DFT results

HSE06 gives Ba2 La1 Nb1 O6 (C2/m) a calculated smallest valence-to-conduction band separation at the same k-point of 4.67 eV.